First-principles data

Formula & Case & Method & Remark & Thermodynamic charge transition level ε(+1/0) referenced to the In0.5Ga0.5As valence band maximum [eV] & Thermodynamic charge transition level ε(+1/-1) referenced to the In0.5Ga0.5As valence band maximum [eV] & Thermodynamic charge transition level ε(0/-1) referenced to the In0.5Ga0.5As valence band maximum [eV] \\
\hline
missing arsenic atom near the interface of In0.5Al0.5As coherently grown on In0.5Ga0.5As(001) & 5.1 angstroms inside the In0.5Al0.5As from interface 1, at a site with 2 Al and 2 In bonds & DFT (r2SCAN) & one site in one model; one charge is only metastable; the same calculation in HSE06 missed its lab check & 0.58 & 0.53 & 0.48 \\